First-principles data

Task: estimate the one-shot HSE06 on r2SCAN+rVV10 orbitals and geometries result for an isolated slab with 5 metal-atom layers built from bulk ferroelectric Pca21 Hf0.5Zr0.5O2 in the (111) orientation (1 H2O adsorbed for every 45 Å² of each face, alternately stacked Hf and Zr planes, polar direction parallel to c) (remark: not checked against measurements).
Answer: total energy of the corresponding bulk phase relative to the bulk m-phase (P21/c) 66.1 meV per cation

Q: What does r2SCAN+rVV10 give for a free-standing (001) film of 2 cation layers cut from polar orthorhombic (Pca21) HfO2 (polar axis c, with 2 × (O replaced by 2 F) on each face per 26 Å² cell, faces named by its polarization as cut) (remark: not checked against measurements)?
A: The total energy of the corresponding bulk phase relative to the bulk m-phase (P21/c) is 44.8 meV per cation.

Q: What does r2SCAN on r2SCAN+rVV10 geometries give for a (111) slab in vacuum with 5 cation layers cleaved from bulk cubic ZrO2 (space group P-43m) (no adsorbates, symmetry imposed) (remark: not checked against measurements)?
A: The total energy of the corresponding bulk phase relative to the bulk m-phase (P21/c) is 112.2 meV per cation.